Computed values

compound; space group; system; method; remark; result
P in −3.5% strained Si(001) in the presence of Sb (Δμ = −0.02 eV); -; -; our DFT code (r2SCAN); -; "γ_surf 0.363 J/m^2; clearing chemical potential -0.966 eV; distance from a phase boundary 0.95 eV; energy change upon segregation ΔE_seg -0.393 eV"
Rb2Al2Si3O10; #43; -; DFT (r2SCAN); -; average volume per atom 15.4 Å3/atom
Σ5(310) Ir boundary containing S and Y solutes; -; -; VASP (PBEsol); -; "grain boundary formation energy -1.75 J/m^2; average segregation energy -2.62 eV per solute; Rice–Wang embrittling potency 1.50 eV per solute"
Al3GaSb4 with a thickness of 1.45 µm and a doping concentration of 1 × 10¹⁵ cm⁻³; -; -; VASP (PBE); -; "voltage at breakdown 31.1 V; log10 tunneling leakage at breakdown -10.7 A/cm²; electron-initiated impact ionisation threshold 2.31 eV; drift velocity of electrons at the breakdown electric field 0.512 10⁷ cm/s"
Cs2W2O7; C2/c; -; DFT (r2SCAN); -; "stabilization energy due to electron self-trapping 0.94 eV; energy of the self-trapped electron level below the conduction band edge 2.48 eV; energy level below the CBM of an electron self-trapped on W 2.48 eV"
GaInAsSb on GaInAs2 at −1% strain, cation first; -; -; DFT (PBEsol); -; absolute barrier strain 4.59 %
Y2Pt2Pb; #127; (201) surface; RPBE; -; "C adsorption energy (RPBE) 3.33 eV; CH3 adsorption energy using the revised PBE functional of Hammer, Hansen and Nørskov 0.70 eV; RPBE adsorption energy of C relative to that of CH3 2.63 eV"
AlSb on AlGa3Sb4 at −1.6% strain, cation first; -; -; VASP (PBE); positive if it keeps its carrier in the second material; "VB offset 0.258 eV; CBO 0.375 eV"
ZrO2: monoclinic ZrO2 with 1 N, 1 Ti and 1 H added, and 1 Zr removed, in charge state −2, structure cc2f33; -; -; our DFT code (PBEsol); -; E − E_initial -2.41 eV
inverse perovskite Ca3PbO; -; (110) surface, differently terminated; DFT (r2SCAN); may be polar; E_surf 1.33 J/m^2
TaON; P213; (210) surface; DFT (r2SCAN); perhaps lowered by a distortion; E_surf 0.69 J/m^2
TlSbO3; Fd-3m; -; r2SCAN+rVV10; -; heat of formation -1.38 eV/atom